clean Rh(111), surface Rh atom (bonded to 9 Rh, and to Si of the adsorbate; level with the adsorbate-free surface's top heavy atom; one of 2 alike) beside the adsorbed product of the step SiH2Cl* → SiH2* + Cl* (earlier: SiH2Cl2 dissociates at its bond to Cl), coverage 1.01 per nm² by RPBE ΔSCF on r2SCAN+rVV10 geometries (remark: its lab check passed, but had no case like this; the product may have lower forms) -> Rh 3d5/2 binding energy (referenced to the Fermi level, calibrated to one measured line) 306.89 eV, ΔBE(Rh 3d5/2) vs. the substrate peak -0.33 eV
hydroxylated anatase TiO2 (001) facet with 4.7 singly coordinated OH groups per nm², intact adsorbed SiH2Cl2, coverage 0.78 per nm² by r2SCAN on r2SCAN+rVV10 geometries (remark: the real surface's full reconstruction is left out; partly dissociated, with a bond stretched by over 18%) -> adsorbate-induced VL shift vs. the surface before adsorption -0.03 eV
GaP [F-43m], C on P's site at the Ga core of the 30° Shockley partial, Burgers vector 1/6⟨112⟩, line along ⟨110⟩, glide plane (111), core structure: glide set, with its core atoms paired along the line, one defect per 15.4 Å of line by r2SCAN meta-GGA (remark: not checked against measurements; includes the potential of a charged line, which depends on the cell) -> ε(+1/-1) − E_VBM,bulk at the core 0.81 eV
hydroxylated m-HfO2(-111) with terminal and bridging OH coverages of 2.3 and 2.3 nm⁻², In atom (bonded to 3 Cl, and to 2 O of the surface) of intact adsorbed InCl3, coverage 0.76 per nm² by PBEsol ΔSCF on r2SCAN+rVV10 geometries (remark: its lab check passed, but had no case like this; its calibration, in a metal, may not carry over) -> In 3d5/2 BE (vs. E_vac of the adsorbate-free surface, one-point calibration to experiment) 450.17 eV
wurtzite GaN [P63mc], Mg on Ga's site next to a vacancy of Ga, net spin 1 μB at charge +1 and 0 μB at charge 0 by r2SCAN meta-GGA (remark: the spin is unsure; such values missed their lab check) -> Franck–Condon energy EFC in final charge state +1, from the ground-state geometry of initial charge state 0 0.38 eV, Huang–Rhys factor for lattice relaxation after the charge-state change 0 → +1, evaluated in charge state +1 9.3, energy of the effective phonon mode at charge +1, 1D configuration coordinate for the +1/0 transition 30 meV, Franck–Condon energy EFC in final charge state 0, from the ground-state geometry of initial charge state +1 0.50 eV, Huang–Rhys factor for lattice relaxation after the charge-state change +1 → 0, evaluated in charge state 0 12, energy of the effective phonon mode at charge 0, 1D configuration coordinate for the +1/0 transition 36 meV
initially clean α-Al2O3(0001) after substitution of O by 2 Cl (5.1 nm⁻²), recoil ejection of AlCl from the surface, kick along the outward normal to the group fragment of 1 Al and 1 Cl as a whole with ligands that it shared with its neighbours, which has 2 Al-O, 2 Al-Cl and 1 Cl-Al bonds to the surface and whose Al lies 4.32 Å below the highest atom, 1.37 nm² cell at 0 K, one trajectory after a recoil of 9.972 eV by r2SCAN molecular dynamics (remark: may be off, as the trajectory didn't conserve energy well) -> change in potential energy ΔU at t = 9.49 fs 1.62 eV, change in potential energy ΔU at t = 21.61 fs 3.70 eV, change in potential energy ΔU at t = 35.12 fs 4.94 eV, change in potential energy ΔU at t = 53.47 fs 6.26 eV, change in potential energy ΔU at t = 87.62 fs 5.69 eV, change in potential energy ΔU at t = 124.42 fs 5.42 eV
gas-phase protolysis Pt(CH3)3Cp + CH3OH → Pt(CH3O)(CH3)3 + CpH by PBE0-D3(BJ)//ωB97X-D3(BJ) (remark: the same calculation in ωB97M-V missed its lab check on transition metals' reaction enthalpies) -> ΔH of reaction at 298 K 143.6 kJ/mol
gaseous BHFCl, name: chlorofluoroborane by binary-encounter-Bethe (BEB) theory on G0W0 levels//ωB97X-D3(BJ) (remark: this method missed its lab check) -> maximum of the total ionization cross section σ_ion(E) for electron collisions 6.21 Å²
Ir [Fm-3m], Cu-O pair (Cu on Ir's site and O off-centre on a vacant Ir site), 108-site supercell, 1.92 Å apart, on lattice sites 2.72 Å apart, sharing 2 host neighbours, O beside 2 Ir by RPBE on rescaled r2SCAN geometries (remark: the same calculation in r2SCAN missed its lab check on indium's pairs in Cu and Ag; may include binding to the vacancy beside O) -> E_bind (> 0 attractive, < 0 repulsive) 0.200 eV
zincblende InP [F-43m], point defect Ge_{P}, charge 0, spin 1/2, about C1 symmetry, nucleus: In with 3 P at 2.54 to 2.57 Å and 1 Ge at 2.70 Å, 2.7 Å from the atom with the most spin by HSE06 hybrid DFT (remark: sensitive to the k-mesh) -> ∫(ρ↑ − ρ↓) dV over the atom's Voronoi cell 0.113 electrons, s-orbital spin population in the atom's PAW sphere 0.007 electrons, p contribution to the site's PAW-sphere spin magnetisation 0.115 electrons, d-orbital spin population in the atom's PAW sphere 0.019 electrons
non-crystalline Ga-Zn oxide of metal composition Ga:Zn = 1:5, Zn atom (bonded to 4 O at 1.92 to 2.13 Å), defect-free, quenched sample 4 by r2SCAN with semicore states (remark: such values missed their lab check; a learned potential made the glass) -> C_Q (e²qQ/h) of ⁶⁷Zn 20.6 MHz
non-crystalline Ga-Zn oxide of metal composition Ga:Zn = 5:1, Ga atom (with a share of the trapped electrons; neighbours O at 1.86, 1.89 and 1.91 Å; nearest metal Ga at 2.40 Å; 1.43 Å from the defect) at an O vacancy with one H 2.2 Å away (charge -1; as H on metal; the missing O was bonded to 2 Ga and 1 Zn; the metals nearest to the vacant site are Ga at 1.4 Å, Ga at 1.6 Å, Zn at 2.4 Å, Ga at 2.7 Å and Zn at 3.1 Å) by LAK ΔSCF on r2SCAN geometries (remark: not checked against measurements; a learned potential made the glass; metals trap two of the electrons; without the cell's charged background, about 0.2 eV higher per unit of positive charge) -> Ga 2p XPS binding energy shift vs. the mean over Ga atoms in the defect-free film -0.59 eV
Bi_3 cluster adsorbed on a freestanding MoS2 monolayer with a top-side S vacancy concentration of 1/16, lowest form found, unreacted with the surface by DFT (PBEsol) (remark: the same calculation in r2SCAN+rVV10 missed its lab check; each separated part has a vacancy of its own) -> average adatom–adatom binding energy per atom of the cluster, isolated-adatom reference (positive = attractive) -0.95 eV, adatom detachment energy (one atom, final state an isolated adatom) -0.87 eV
(101) surface of α-cristobalite SiO2 with 4.9 Q³ silanols/nm², band of the C-C stretch of CH bonded to two C and Ru (the lower in wavenumber of 2 such; one mode per cell) at the reacting site after the step O-H* + RuCpEt(CO)2 → O-Ru(C5H5)(CO)2* + C2H6, 1.6 nm² cell by DFT (PBEsol) (remark: such values missed their lab check in r2SCAN+rVV10; the product may have lower forms) -> harm. freq. 1115 cm⁻¹
amorphous In-Ga oxide (In:Ga = 1:5), O atom (bonded to 3 Ga; 2.86 Å from the defect) at an O vacancy with one H 3.0 Å away (charge -1; as H on metal; the missing O was bonded to 3 Ga; the metals nearest to the vacant site are Ga at 1.4 Å, Ga at 1.7 Å, Ga at 2.2 Å, Ga at 3.5 Å and Ga at 3.5 Å) by r2SCAN meta-GGA (remark: not checked against measurements; a learned potential made the glass; metals trap two of the electrons, and in HSE06 such forms are almost never as stable as charge +1; includes a lasting rearrangement of the glass; without the cell's charged background, about 0.2 eV higher per unit of positive charge; with the core hole its sign may differ) -> O 1s BE shift (initial state only) vs. mean O BE of the defect-free film -0.44 eV, initial-state chemical shift of the O 1s XPS binding energy from the same atom's defect-free value -0.17 eV
molybdenum interstitial in amorphous Ge2As3Se5, Fermi level at mid-gap by HSE06 on r2SCAN geometries (remark: not checked against measurements; a learned potential made the glass; no lower charge was tried; the guest binds to a flaw of the glass in some cells) -> most stable charge state 0.00 e